Cl at the (11-24)[1-100] symmetric tilt grain boundary in hcp Ru, 1.55 solute atoms per nm² by RPBE (remark: the same calculation in r2SCAN missed its lab check) → segregation energy from its most stable site in bulk Ru (negative if bound) (most stable site) -1.71 eV